InGaZnO4 (R3m) with I on 2.78% of the O sites (1.4×10²¹ cm⁻³) (crystal with Ga and Zn in separate layers, periodic array of neutral dopants, site beside 1 Ga and 3 Zn, at the undoped r2SCAN lattice, no spin-orbit coupling) was studied in r²SCAN (remark: not checked against measurements), where its EF − EC equals 1.338 eV.